Calculated properties

Sc4Ni2PdIn (R-3m)
functional: DFT (r2SCAN)
mean interband ε2 from 800 to 2500 nm: 27

La2ZnO2 (I4/mmm)
functional: DFT (r2SCAN)
states at the Fermi level: 0.50 per eV per atom

TlPbVBr6 (P312)
functional: r²SCAN+U+rVV10
magnetisation: 0.076 T

Sr2Ti6O11N2 (Cm)
functional: r²SCAN shifted to the HSE06 gap
refractive index at long wavelengths: 2.28
electronic permittivity: 5.18
refractive index at 589 nm: 2.38
birefringence at long wavelengths: 0.123
birefringence at 589 nm: 0.150
Abbe number: 16

Rb3BiBr6 (Pnma)
functional: r²SCAN+rVV10
band centre from the valence band top (filled shells, Br 4p): -1.33 eV

PdAg6Au2 (C2/m)
functional: DFT (r2SCAN)
plasma frequency: 7.54 eV
rms Fermi velocity: 12.1 ×10⁵ m/s
resistivity times mean free path: 10.6 ×10⁻¹⁶ Ω m²
lowest plasma frequency: 7.35 eV
highest plasma frequency: 7.68 eV
resistivity times mean free path along best axis: 10.3 ×10⁻¹⁶ Ω m²

SrFe2O4 (P2_1/c)
functional: r²SCAN+U
shear modulus: 32.3 GPa
Young's modulus: 85.6 GPa
Poisson ratio: 0.33
density: 4.33 g/cm³
hydrostatic bulk modulus: 80.5 GPa
universal anisotropy index: 0.22

RaCaAs2 (P-6m2)
functional: r²SCAN+rVV10
mean Bader basin volume (Ra): 34.4 Å³
mean Bader basin volume (Ca): 15.5 Å³
mean Bader basin volume (As): 40.4 Å³